First-principles data

Formula	Symmetry	System	Functional	Remark	Result
SrSiAs₂	I4̄2d, #122	-	DFT (PBEsol)	-	hole mass (harmonic mean over directions) 0.234 m_e; shear modulus (Hill average) 20.37 GPa; Young's modulus (Hill average) 53.70 GPa; elastic constant C11 115.0 GPa; elastic constant C12 48.07 GPa; elastic constant C13 31.18 GPa
PdRu	P4/nmm, #129	-	r2SCAN meta-GGA	-	resistivity times mean free path, ρλ (in the basal plane) 4.186 10⁻¹⁶ Ω m²; resistivity times mean free path, ρλ (along c) 10.75 10⁻¹⁶ Ω m²
Sn₃Si₅GeC₃	Cm, #8	biaxially strained by +1.5% in the (001) plane	HISS+SOC	-	computed smallest direct gap 0.593 eV; energy relative to the unstrained cell 6.939 meV/atom; mean in-plane stress, positive in tension 4.045 GPa
V2Pd	Fmmm	-	DFT (PBEsol)	-	Poisson's ratio (Hill average) 0.371; longitudinal speed of sound in a polycrystal 5.846 km/s; transverse speed of sound in a polycrystal 2.645 km/s; elastic Debye temperature 373.1 K
YMn2Cd	R3m	-	DFT (PBEsol)	doubtful	lowest optical phonon at the zone centre (negative if imaginary) 119.0 cm⁻¹
MgZnSe2	P3m1	-	r2SCAN meta-GGA	-	mean lattice thermal conductivity at 300 K 14.10 W/(m K); lattice thermal conductivity across the c axis at 300 K 15.02 W/(m K); lattice thermal conductivity along the c axis at 300 K 12.27 W/(m K); mean lattice thermal conductivity at 300 K with a single isotope of each element 15.11 W/(m K)
GaSc₃C	P6₃/mmc, #194	-	HSE06 hybrid DFT	-	density of states within about 0.2 eV of the Fermi level 0.121 states/eV per atom
Ta2W3Mn	R-3m	-	WC	-	net moment 0.26 μB per atom